Computed values

## orthorhombic TaRuP (Pnma)
r²SCAN+rVV10 results
net magnetization: 0.00 μB per atom

## tetragonal CsCaCo4P4 (P4/mmm)
PBEsol results
mass density: 5.28 g cm⁻³
energy relative to competing phases: 29 meV per atom
DOS at EF: 0.74 per eV per atom